Task: estimate the HSE06 hybrid DFT result for tetragonal Bi$_2$CuKO$_2$Se$_2$ (space group P$\bar{4}$m2, tetragonal).
Answer: V/N 20.1 Å3/atom

Q: What does r2SCAN+SOC give for trigonal ordered Hf$_{0.5}$Ti$_{2.5}$C$_2$ (space group P3m1, trigonal)?
A: The V/N is 12.8 Å3/atom.

Q: What does PET-MAD-S 1.6 (machine-learned potential) give for Mg3HgZn4Se8 (space group P3m1) (-3% biaxial strain in the (0001) plane)?
A: The V/N is 23.9 Å3/atom.

Q: What does DFT (PBEsol) give for GaB4P5 (space group R3m) (-0.5% biaxial strain in the (0001) plane)?
A: The V/N is 12.9 Å3/atom.

Task: estimate the PET-OMat-S (machine-learned potential) result for tetragonal Mo$_6$W (space group I4/mmm, tetragonal).
Answer: V/N 15.8 Å3/atom

Q: What does MACE-MPA-0 (machine-learned potential) give for rhombohedral Zr$_3$NO (space group R$\bar{3}$, rhombohedral)?
A: The V/N is 14.8 Å3/atom.

Task: estimate the DFT (PBEsol) result for hexagonal SnPbAg$_2$O$_4$ (space group P$\bar{6}$m2, hexagonal) (at 3 GPa).
Answer: V/N 16.0 Å3/atom

Task: estimate the rVV10 result for tetragonal XeF$_2$ (space group I4/mmm, tetragonal) (+0.75% uniaxial strain along [001]).
Answer: V/N 20.6 Å3/atom

Q: What does r2SCAN meta-GGA give for orthorhombic RuCo$_2$IrSi$_4$ (space group Pmmm, orthorhombic)?
A: The V/N is 11.8 Å3/atom.

Q: What does MACE-MPA-0 (machine-learned potential) give for tetragonal GaFeMn$_2$ (space group P4/mmm, tetragonal)?
A: The V/N is 12.8 Å3/atom.

Q: What does PET-OMat-S (machine-learned potential) give for rhombohedral Ga$_3$ZnFe$_4$ (space group R$\bar{3}$m, rhombohedral)?
A: The V/N is 12.0 Å3/atom.

Task: estimate the r2SCAN meta-GGA result for trigonal NbTiC (space group P3m1, trigonal) (P3m1 order with 50% unlike pairs).
Answer: V/N 13.5 Å3/atom